Calculated properties

Compound	Space group	Case	Method	Result
Sn<sub>3</sub>Pt<sub>2</sub>	R-3c	(10-11)-oriented surface, t<sub>film</sub> = 11.1 Å	mBEEF	work function 4.55 eV
Sn3Si5Ge8	I-4	Sb substituting for Si (site 3 of 3), 1 in 10	r2SCAN	calculated largest eigenvalue gap in the neighborhood of the Fermi level 0.346 eV; calculated electronic gap between occupied and empty levels 0.000 eV